1. D022 Al<sub>3</sub>Ta: HISS+SOC (remark: without LO-TO splitting) highest optical phonon frequency at Γ 373 cm-1
2. monoclinic VZn<sub>4</sub>PN<sub>6</sub> (Cm): DD-r2SCANH calculated lowest direct band-gap energy E<sub>dir</sub> 3.084 eV
3. tetragonal Ag<sub>2</sub>CaSe<sub>2</sub> (I4/mmm): MS2 electron effective mass 0.12 m_e
4. VO<sub>2</sub>(R), under uniaxial strain of -1% in the [110] direction: GGA-PBEsol (remark: without LO-TO splitting) highest optical phonon frequency at Γ 710 cm-1; vs lab value: unstrained VO2 (low-temperature phase, P21/c): highest zone-centre phonon = 710 cm⁻¹ (infrared-active, E perpendicular to a_m, infrared spectroscopy)